Task: estimate the DFT (PBEsol) result for Ge replacing Al in johachidolite CaAlB3O7 (1 of 4 replaced).
Answer: substitution energy 5.97 eV

Q: What does r2SCAN meta-GGA give for ZrIrPtZn(100) (space group I-4m2) (4.1 Å slab)?
A: The mean NN distance is 2.598 Å, the distance between the top and bottom atomic planes of the slab is 2.496 Å and the minimum distance between any two atoms is 2.552 Å.

Q: What does rVV10 give for a freestanding sheet of Sn2WMo2S10 (space group Cm) (2 layers thick)?
A: The cleavage energy Ecl is 0.44 J m-2.

Q: What does DFT (PBEsol) give for Zr3VMo2Ge4 (space group Amm2)?
A: The E_form is -0.58 eV per atom.

Q: What does DFT (PBEsol) give for Ti2Cr2CN3 (space group R-3m) (remark: without LO-TO splitting)?
A: The top zone-centre optical mode is 654 1/cm.

Task: estimate the r2SCAN+rVV10 result for a sheet of Pt2PdSe6 (space group P-31m) (2 layers).
Answer: ionization potential (IP) 5.22 eV

Q: What does DFT (PBEsol) give for In2Al5GeSb6 (space group P1) (intermediate defect pair)?
A: The calculated occupied-unoccupied gap is 0.000 eV.

Task: estimate the PBEsol+D3(BJ) result for GaAl2As3(11-20) (space group P3m1) (8.0 Å slab).
Answer: ionization potential (IP) 5.26 eV

Q: What does TM give for the (110) surface of NbNi2Al3 (space group P4/mmm) (4.0 Å film)?
A: The N(E) within ~0.2 eV of EF is 0.595 states/eV per atom.

Q: What does r2SCAN meta-GGA give for a neutral Mo-site vacancy (site 2 of 5) in WMo11 (space group Immm) (24-atom simulation cell)?
A: The average outward relaxation of the first-neighbor shell around the defect is -0.019 Å and the maximum host-atom displacement is 0.028 Å.

Task: estimate the HSE06 hybrid DFT result for VMnGa(110) (space group I4mm) (12.6 Å slab).
Answer: work function Φ 4.65 eV

Task: estimate the PET-MAD-S 1.6 (machine-learned potential) result for Cd4HgS4Se (space group Imm2).
Answer: lowest ω_opt(Γ) (< 0 if imaginary) 20.76 1/cm